Within PBEsol, CrNi2Ag (P4/mmm) (at 2.5 GPa) (remark: without LO-TO splitting) is found to have an ω$_{max}$(Γ) of 312 1/cm.

Within HSE06, GaAl$_{4}$As$_{5}$ (I-4m2) (at the lattice parameters of GaAl$_{4}$P$_{5}$) is found to have a theoretical smallest direct gap of 2.033 eV.